BaCo4Ge6 [I-42m] was studied in DFT-r2SCAN, where its shear modulus G equals 53.3 GPa, its Young's modulus E equals 139 GPa, its Poisson ratio (ν) equals 0.31, its density equals 7.60 g/cc, its inverse volume compressibility equals 119 GPa and its universal elastic anisotropy (AU) equals 4.3.

Ca₄PdAg₃ [Pmm2, #25] was studied in DFT-r2SCAN, where its B0 equals 42 GPa.

Li₂V(CO₃)₂ [P2₁/c, #14] was studied in r2SCAN+U, where its volume equals 10.2 Å³ per atom.

Within DFT-r2SCAN, SrCa₂AsN [P4/mmm, #123] is found to have a formation energy of -1.20 eV atom⁻¹.

Y₂Sc₄Au₃C₃ [C2/c, #15] was studied in DFT-r2SCAN, where its first-neighbor distance r(Sc–C) equals 2.28 Å, its first-neighbor distance r(Y–C) equals 2.51 Å and its first-neighbor distance r(Sc–Au) equals 2.87 Å.

MgBe2N2 [P-3m1] was studied in r2SCAN shifted to the HSE06 gap, where its refractive index extrapolated to infinite wavelength equals 2.03, its electronic dielectric constant equals 4.14, its optical constant n at 589 nm equals 2.06, its birefringence in the long-wavelength limit equals 0.068, its birefringence at a wavelength of 589 nm equals 0.074 and its constringence equals 52.

Within DFT-r2SCAN, Hf2Ni2Rh4B [I4/mmm] is found to have an absolute value of eQV_zz/h at the nickel nucleus of 3.02 MHz, a max. NQR freq. (Ni) of 1.51 MHz, a principal component of the electric field gradient at the rhodium site of -4.94 ×10²¹ V/m², an asymmetry parameter of the electric field gradient at Rh of 0.61, a principal component of the electric field gradient at the boron site of 0.21 ×10²¹ V/m² and an asymmetry parameter of the electric field gradient at B of 0.00.

Ca₅Ag₄Au [P4/mmm, #123] was studied in DFT-r2SCAN, where its formation energy equals -0.39 eV atom⁻¹.

Y₂NiGa₁₂ [P4/nbm, #125] was studied in DFT-r2SCAN, where its mean atoms-in-molecules (AIM) charge on Y equals 1.63 e, its mean atoms-in-molecules (AIM) charge on Ni equals -0.59 e and its mean atoms-in-molecules (AIM) charge on Ga equals -0.22 e.

HfAu₄Al₃ [R-3m, #166] was studied in DFT-r2SCAN, where its volume equals 17.0 Å³ per atom.

Within DFT-r2SCAN, Ba₂MgAg₃ [Fmmm, #69] is found to have a worst-axis ρ0λ of 27.3 ×10⁻¹⁶ Ω m².

Within r2SCAN+U, GdVO₃ [P-1, #2] is found to have an absolute value of eQV_zz/h at the vanadium nucleus of 8.56 MHz and a max. NQR freq. (V) of 1.83 MHz.

Within r2SCAN+U, ferrous sulfate [Pnma, #62] is found to have a C11 of 168 GPa, a C12 of 60.3 GPa, a C13 of 65.8 GPa, a C22 of 101 GPa, a C23 of 42.2 GPa and a C33 of 114 GPa.

Within r2SCAN+rVV10, C16H12Cl2CuN2O6 [P-1] is found to have a principal component of the electric field gradient at the copper site of -7.71 ×10²¹ V/m², an asymmetry parameter of the electric field gradient at Cu of 0.14, an absolute value of eQV_zz/h at the copper nucleus of 41.0 MHz and a max. NQR freq. (Cu) of 20.6 MHz.

C6H20CuNiO16 [P-1] was studied in r2SCAN+U+rVV10, where its first-neighbor distance r(H–O) equals 0.98 Å, its first-neighbor distance r(H–C) equals 1.09 Å, its first-neighbor distance r(C–O) equals 1.25 Å, its first-neighbor distance r(Cu–O) equals 1.94 Å and its first-neighbor distance r(Ni–O) equals 2.04 Å.

Within r2SCAN+rVV10, barium ditelluride [C2/m, #12] is found to have a C11 of 51.3 GPa, a C12 of 12.4 GPa, a C13 of 13.5 GPa, a C22 of 71.7 GPa, a C23 of -0.4 GPa and a C33 of 59.8 GPa.